Calculated properties

DFT (r2SCAN) predicts that the (112) surface of Sc5O2 [C2/c] has a surface energy of 1.2 J m-2.
DFT (r2SCAN) predicts that the (101) Rh4GeSb3 surface [Pm, monoclinic] has a surface energy of 1.2 J m-2.
DFT (r2SCAN) gives V24AlBi7O72 [C2, monoclinic] a computed band gap of 2.6 eV.
DD-RSH-CAM with spin-orbit coupling predicts that SnZrO4 [Cmmm, orthorhombic] has a computed band gap of 5.2 eV.
the study of doping limits (r²SCAN, against HSE06's band edges) gives alpha-SrGeO3 a p-type Fermi-level pinning energy above the valence-band maximum of 1.25 eV and an n-type dopability limit below the conduction-band minimum (CBM) of 0.57 eV.
DFT (r2SCAN) predicts that the (001) surface of La9Sb5O5 [P4/n] (remark: on (001), next to La) has an EFS(NH3 dissociation, adjacent fragments, r²SCAN) of -1.27 eV.
DFT (r2SCAN) gives Hf3Se2 [I4/mmm] a particle elongation (Gibbs–Wulff construction) of 1, a flatness of the minimum-surface-energy crystal shape of 15.654, an area fraction of the dominant facet family in the Wulff shape of 89 %, a ⟨γ⟩_Wulff of 0.21 J m-2 and an ECS sphericity of 0.35.
r²SCAN+rVV10 gives the (121) surface of RhIr4 [I4/m] a surface energy of 3.0 J m-2.